Computed values

Cu2O(101) surface (P4_32_12), 10.5 Å thick layer by DFT-r2SCAN (remark: doubtful: the cells may differ in a second way, such as a distortion that only some of them made, so their differences needn't come from the stated change) → computed smallest direct gap 0.925 eV [measured: bulk Cu2O (Pn-3m): band gap = 2.17 eV (0 K)]
SrZrP2O8 (P-1), H on the O site (H(O)) (site 7 of 8), 1-in-32 replacement by r2SCAN+D3(BJ)-ATM → total spin moment m_s of the cell 1 μB, largest local spin magnetic moment μ_spin 0.391 μB
InAu2Sb (P4/mmm) by r2SCAN+SOC → density of states within about 0.4 eV of the Fermi energy 0.383 states/eV per atom
V3B4 (Immm) by DFT-r2SCAN → E_form -0.88 eV per atom [measured: formation enthalpy = -486.6 kJ/mol (298 K)]